* TiSnS4 (space group P2/m), at a pressure of 4 GPa: LDA N(E) within ~0.2 eV of EF 0.181 states/eV per atom
* MoRu3 (space group P-6m2): r²SCAN N(E) within ~0.2 eV of EF 0.919 states/eV per atom, average vF 4.909 10⁵ m/s
* GdCo2Si2 (space group I4/mmm): PBE N(E) within ~0.2 eV of EF 0.616 states/eV per atom, spin polarization ratio near the Fermi energy 9.73 %, highest spin moment of any atom 6.797 Bohr magnetons
* LaZn3Si2 (space group P6/mmm): revTPSS N(E) within ~0.2 eV of EF 0.434 states/eV per atom
* NiAs-type chromium(II) telluride: r²SCAN N(E) within ~0.2 eV of EF 0.379 states/eV per atom, average vF 4.038 10⁵ m/s, spin polarization ratio near the Fermi energy 99.88 %, highest spin moment of any atom 3.944 Bohr magnetons [experiment: ordered moment = 2.45 μB (NiAs type, for Cr)]
* CoNiAu2Sn4 (space group P2/m): LAK N(E) within ~0.2 eV of EF 0.427 states/eV per atom
* HfMoC2 (space group P4/mmm): PBEsol N(E) within ~0.2 eV of EF 0.397 states/eV per atom, average vF 6.703 10⁵ m/s
* Ni4AgCuSn2 (space group R-3m): PBEsol N(E) within ~0.2 eV of EF 0.522 states/eV per atom
* Pb2NiN2 (space group I4/mmm), at a pressure of 8 GPa: vdW-DF2 N(E) within ~0.2 eV of EF 0.662 states/eV per atom
* SiGe (space group I-4m2): PBE N(E) within ~0.2 eV of EF 0.374 states/eV per atom, average vF 12.99 10⁵ m/s
* PtPdGeSi (space group Pmc21): PBE N(E) within ~0.2 eV of EF 0.250 states/eV per atom
* Ti2PdPtSi4 (space group Pm): MS2 (remark: doubtful) N(E) within ~0.2 eV of EF 0.262 states/eV per atom
* AuSn2 (space group I4/mmm), -1.2% biaxial strain in the (001) plane: PBEsol (remark: doubtful: the k-mesh, or the interpolation on it, may be too coarse) N(E) within ~0.2 eV of EF 0.338 states/eV per atom, average vF 9.849 10⁵ m/s
* Hf2SSe2Te (space group P3m1), shear strain of +3.38% between the [11-20] and [0001] directions: r2SCAN+D3(BJ) (remark: doubtful) N(E) within ~0.2 eV of EF 0.117 states/eV per atom
* AuCuSn2 (space group P-3m1), (10-10) biaxial strain, ε∥ = -2.4%, ε⊥ = 0: PBEsol N(E) within ~0.2 eV of EF 0.299 states/eV per atom, average vF 11.86 10⁵ m/s, elastic strain energy 16.14 meV/atom, avg. in-plane stress (+ = tension) -5.663 GPa
* Ni2SSe (space group P4mm): r²SCAN N(E) within ~0.2 eV of EF 1.072 states/eV per atom, average vF 3.371 10⁵ m/s
* Ag2CuSn (space group Pmm2): LDA (VWN) N(E) within ~0.2 eV of EF 0.279 states/eV per atom
* L12 CuNi3, at a pressure of 8 GPa: r²SCAN (remark: doubtful) N(E) within ~0.2 eV of EF 0.859 states/eV per atom, spin polarization ratio near the Fermi energy -63.54 %
* FeCo2 (space group C2/m): PBE N(E) within ~0.2 eV of EF 0.883 states/eV per atom, spin polarization ratio near the Fermi energy -49.50 %, highest spin moment of any atom 2.497 Bohr magnetons
* PdPtTe2 (space group R3m): LDA N(E) within ~0.2 eV of EF 0.482 states/eV per atom, average vF 7.949 10⁵ m/s
* RuIrSi4 (space group R-3m), lattice parameters set to RuCoSi4 values: vdW-DF-cx N(E) within ~0.2 eV of EF 0.380 states/eV per atom
* Ti2NbCo2Al3 (space group Pmm2), uniaxial [100] strain of -3.6%, laterally clamped: PBE N(E) within ~0.2 eV of EF 0.909 states/eV per atom, spin polarization ratio near the Fermi energy 11.62 %, highest spin moment of any atom 0.605 Bohr magnetons, elastic strain energy 13.26 meV/atom, longitudinal stress in uniaxial tension (+) or compression (−) -7.500 GPa
* HfNbCSi (space group R3m): r²SCAN N(E) within ~0.2 eV of EF 0.672 states/eV per atom, average vF 3.592 10⁵ m/s
* In2NSb (space group R3m): LDA N(E) within ~0.2 eV of EF 0.326 states/eV per atom